vdW-DF3-opt2 predicts that Va_Ge^0 (next to 5 Ge, 4 Ti and 1 V) in orthorhombic titanium vanadium germanide (Ti2VGe6) [C222] (36-site supercell) has an electronic density of states near the Fermi level (within about 0.4 eV) of 0.538 states/eV per atom.
DFT-PBEsol predicts that Pt_Au in cubic gold nickel antimonide (AuNiSb) [F-43m] (1 out of 8) has an electronic density of states near the Fermi level (within about 0.4 eV) of 0.564 states/eV per atom.
SG4 predicts that Au4In7Bi [P-43m] has an electronic density of states near the Fermi level (within about 0.4 eV) of 0.344 states/eV per atom.
DFT-PBEsol predicts that Vac_La^0 in tetragonal lanthanum chromium iridium phosphide (La2CrIr3P4) [P-4m2] (30-site supercell) (remark: not the ground state) has an electronic density of states near the Fermi level (within about 0.4 eV) of 0.481 states/eV per atom, a spin polarization near the Fermi level of -7.76 % and a highest spin moment of any atom of 2.117 μB.